Sr3Fe2MoO9 (P-3m1) by r2SCAN+U => modulus of rigidity 86.8 GPa, modulus of elasticity in tension 221 GPa, Poisson's coefficient ν 0.27, ρ 5.54 g/cm3, bulk modulus B 160 GPa, universal elastic anisotropy index 0.07